Formula	Symmetry	Method	Result
rhombohedral Ti₄MoN₅	#166	PBE	lattice constant a 2.996 Å; lattice constant c 37.39 Å; density 6.125 g/cm³; mean distance to the nearest neighbour 2.122 Å
tetragonal RuPtNiAl₃	#99	PBE	formation energy -0.79 eV per atom